Simulation summary

Q: What does GFN1-xTB (tight binding) give for ordered Sn<sub>0.2</sub>Si<sub>0.8</sub>C (P3m1) (uniaxial [11-20] strain of +3%)?
A: The harmonic average of the effective mass of holes over crystal directions is 1.070 m_e, the strain energy per atom is 10.80 meV atom⁻¹ and the uniaxial normal stress (compression negative) is 9.769 GPa.